| crystal | space group | system | functional | remark | formation energy [eV] |
|---|---|---|---|---|---|
| tetragonal Y2Sc4Ge3O2 | #139 | neutral missing yttrium atom, 33-atom cell, from the pure elements | r2SCAN+rVV10 | - | 3.48 |
| Pb5SnSe6 | P-3m1 | neutral Pb vacancy (site 2 of 3), 36-atom cell, from the pure elements | r²SCAN | - | 1.96 |
| Ga3Al3N5P | Pm | neutral N vacancy (site 5 of 5), 24-atom cell, from the pure elements | r2SCAN+D3(BJ) | - | 4.48 |
| monoclinic Hf2ZrPd4Si4 | #12 | neutral palladium self-interstitial, 33-atom cell, from the pure elements | SCAN | doubtful: it includes the strain energy of another functional's geometry | 2.32 |
| trigonal Zr6MnSi2 | #157 | neutral missing silicon atom, 27-atom cell, from the pure elements | SCAN+rVV10 | doubtful: it includes the strain energy of another functional's geometry | 3.52 |
| tetragonal V5RuSi2 | #115 | neutral missing ruthenium atom, 32-atom cell, from the pure elements | optB86b-vdW | doubtful: it includes the strain energy of another functional's geometry | 3.59 |
| tetragonal Pd12GaSb3 | #123 | neutral gallium antisite on the palladium site (site 1 of 5), 32-atom cell, from the pure elements | GGA-PBEsol | - | -0.08 |
| NaYO2 | C2/c | neutral Y vacancy (site 1 of 2), 32-atom cell, from the pure elements | MACE-MPA-0+D3(BJ) (machine-learned potential) | - | 12.61 |